Simulation summary

PET-MAD corrected by r2SCAN, by classical dynamics predicts that BaCaTi<sub>2</sub>O<sub>6</sub> in Pmc2<sub>1</sub>, no. 26 (element: O, temperature: 1200, vacancies: 2) has a log10 of O's tracer diffusion coefficient (or its upper limit) at 1200 K with 2% of its sites empty, in dynamics under a potential corrected by DFT of -6.67 cm²/s, a log ionic conductivity of O (or its upper limit) at 1200 K with 2% of its sites empty of -1.08 log₁₀ of S/cm and an activation energy of O's diffusion with 2% of its sites empty, in dynamics under a potential corrected by DFT of 0.54 eV.
r2SCAN meta-GGA gives RuAlSi<sub>2</sub>P<sub>5</sub> in P1, no. 1 a net moment of 0.0 μB per atom.